When a Si vacancy near the interface of Al2O3 on Si(001) (4.6 Å into the Si from interface 2, the lower (001) face of Si against Al2O3, at a site bonded to 4 Si) is calculated with hybrid DFT (HSE06) (remark: one site in one model), the net magnetic moment (spin only) in charge state -2 is 0.00 μB and the minimum silicon–silicon separation across the vacancy in the -2 charge state is 2.59 Å. When a Hf atom (in Cl2Hf; bonded to 2 Cl, and to 5 Ti of the surface) of reacted HfCl4 (split into Cl2Hf (on Ti) and 2 × Cl (on Ti)) on pristine Ti(0001) (coverage 0.84 × 10¹⁴ cm⁻²) is calculated with RPBE ΔSCF on r²SCAN+rVV10 geometries (remark: not checked against measurements; other products may be lower; less sure for a transition metal in a compound), the XPS chemical shift of Hf 4f7/2 vs. Hf bonded to 4 Cl in HfCl4(g) (adsorbate-free surface work function added) is -4.92 eV. We ran DFT (PBEsol) on Y/P-codoped HfO2 in the antipolar Pbca phase, 9.38 cation% Y and 9.38 cation% P (fully relaxed Hf26Y3P3O64 supercell, one special quasi-random structure) (remark: not checked against measurements) and found that its shortest pseudocubic lattice parameter is 5.053 Å, its second-longest pseudocubic lattice parameter is 5.107 Å and its max(apc, bpc, cpc) is 5.230 Å. When Ca replacing Pb in clausthalite (PbSe) is calculated with r²SCAN+rVV10 with HSE06 band edges (remark: this method missed its lab check), the only stable charge state is 0.00 e.